crystal  space group  functional  result
BaSrAu4  P6/mmm, No. 191  r2SCAN  avg. Bader vol. (Ba) 26.9 Å^3; avg. Bader vol. (Sr) 18.6 Å^3; avg. Bader vol. (Au) 29.0 Å^3
LiOsWO6  P42nm, No. 102  r2SCAN  avg. Bader vol. (Li) 3.0 Å^3; avg. Bader vol. (Os) 10.5 Å^3; avg. Bader vol. (W) 8.8 Å^3; avg. Bader vol. (O) 12.6 Å^3
C30H32N6NiO4P2S4  P-1, No. 2  r2SCAN+rVV10  avg. Bader vol. (S) 30.8 Å^3
La2AgPdO6  P-1, No. 2  r2SCAN  avg. Bader vol. (Ag) 14.3 Å^3; avg. Bader vol. (La) 17.8 Å^3; avg. Bader vol. (Pd) 10.9 Å^3; avg. Bader vol. (O) 12.3 Å^3
Na3InPa2Te6  C2/m  r2SCAN+rVV10  avg. Bader vol. (Na) 10.4 Å^3; avg. Bader vol. (In) 28.3 Å^3; avg. Bader vol. (Pa) 23.9 Å^3; avg. Bader vol. (Te) 48.0 Å^3
Cs2LiCo(CN)6  Fm-3m  r2SCAN  avg. Bader vol. (Cs) 40.3 Å^3; avg. Bader vol. (Li) 3.2 Å^3; avg. Bader vol. (Co) 7.6 Å^3; avg. Bader vol. (C) 10.2 Å^3; avg. Bader vol. (N) 21.9 Å^3
Hf3Ni2Pd2As4  Pm  r2SCAN  avg. Bader vol. (Hf) 13.6 Å^3; avg. Bader vol. (Ni) 13.1 Å^3; avg. Bader vol. (Pd) 18.6 Å^3; avg. Bader vol. (As) 20.7 Å^3
Sc5HfP6  C2/m, No. 12  r2SCAN  avg. Bader vol. (Sc) 10.5 Å^3; avg. Bader vol. (Hf) 13.2 Å^3; avg. Bader vol. (P) 26.2 Å^3
C41H35FeNP2  P1, No. 1  r2SCAN+rVV10  avg. Bader vol. (N) 24.1 Å^3; avg. Bader vol. (H) 6.6 Å^3; avg. Bader vol. (Fe) 9.9 Å^3; avg. Bader vol. (C) 11.2 Å^3; avg. Bader vol. (P) 9.7 Å^3
Ba5Ga2Se8  Cmce, No. 64  r2SCAN+rVV10  avg. Bader vol. (Ba) 27.1 Å^3; avg. Bader vol. (Ga) 13.9 Å^3; avg. Bader vol. (Se) 35.6 Å^3
CaNi3B2  P6/mmm, No. 191  r2SCAN  avg. Bader vol. (Ca) 11.5 Å^3; avg. Bader vol. (Ni) 12.0 Å^3; avg. Bader vol. (B) 9.0 Å^3
Ba2Ru4Ge3As  Amm2, No. 38  r2SCAN  avg. Bader vol. (Ba) 25.7 Å^3; avg. Bader vol. (Ru) 19.7 Å^3; avg. Bader vol. (Ge) 20.1 Å^3; avg. Bader vol. (As) 21.5 Å^3
B2TeO5  C2/c, No. 15  r2SCAN+rVV10  avg. Bader vol. (B) 1.6 Å^3; avg. Bader vol. (Te) 18.4 Å^3; avg. Bader vol. (O) 16.1 Å^3
Ba3WN4  Pbca, No. 61  r2SCAN  avg. Bader vol. (Ba) 27.1 Å^3; avg. Bader vol. (W) 12.5 Å^3; avg. Bader vol. (N) 19.9 Å^3
Ba3UO6  P21/c, No. 14  r2SCAN  avg. Bader vol. (Ba) 24.7 Å^3; avg. Bader vol. (U) 14.2 Å^3; avg. Bader vol. (O) 16.2 Å^3
K2SnTe2S  C2/m, No. 12  r2SCAN+rVV10  avg. Bader vol. (K) 24.1 Å^3; avg. Bader vol. (Sn) 23.9 Å^3; avg. Bader vol. (Te) 53.0 Å^3; avg. Bader vol. (S) 44.6 Å^3
K4PH  C2/c, No. 15  r2SCAN+rVV10  avg. Bader vol. (K) 28.8 Å^3; avg. Bader vol. (P) 65.8 Å^3; avg. Bader vol. (H) 26.8 Å^3
HfNb3O6  R-3, No. 148  r2SCAN  avg. Bader vol. (Hf) 10.4 Å^3; avg. Bader vol. (Nb) 12.2 Å^3; avg. Bader vol. (O) 14.6 Å^3
PtVO4  I41md  r2SCAN  avg. Bader vol. (Pt) 12.2 Å^3; avg. Bader vol. (V) 7.0 Å^3; avg. Bader vol. (O) 10.7 Å^3
W2RhIr  Pmm2, No. 25  r2SCAN  avg. Bader vol. (W) 13.5 Å^3; avg. Bader vol. (Rh) 15.1 Å^3; avg. Bader vol. (Ir) 16.9 Å^3
Cs4CuAgP2  C2/m, No. 12  r2SCAN+rVV10  avg. Bader vol. (Cs) 36.0 Å^3; avg. Bader vol. (Cu) 22.2 Å^3; avg. Bader vol. (Ag) 27.7 Å^3; avg. Bader vol. (P) 34.4 Å^3
Cs2CaU2O7  I4/mmm, No. 139  r2SCAN+U  avg. Bader vol. (Cs) 34.3 Å^3; avg. Bader vol. (Ca) 14.0 Å^3; avg. Bader vol. (U) 15.3 Å^3; avg. Bader vol. (O) 15.7 Å^3
Sr4OF6  P42/nmc, No. 137  r2SCAN  avg. Bader vol. (Sr) 17.3 Å^3; avg. Bader vol. (O) 22.5 Å^3; avg. Bader vol. (F) 16.8 Å^3
Na3Fe2SbO6  C2/m, No. 12  r2SCAN+U  avg. Bader vol. (Na) 7.8 Å^3; avg. Bader vol. (Fe) 10.0 Å^3; avg. Bader vol. (Sb) 9.1 Å^3; avg. Bader vol. (O) 14.0 Å^3